DFT results

Within r2SCAN+rVV10, ReHgCl6 [P-31c, No. 163] is found to have a largest atomic moment of 1.75 μB, a magnetisation of 0.00 T and a lead of parallel spins over the best other order of -42 meV per magnetic atom.